First-principles data

Within LDA, a 2D sheet of rhombohedral BiSbSeTe₂ in R3m (1-layer) is found to have an effective mass of electrons of 0.10 m_0.
RuGe2 in Fm-3m was studied in PBEsol, where its formation energy per atom equals -0.04 eV atom⁻¹.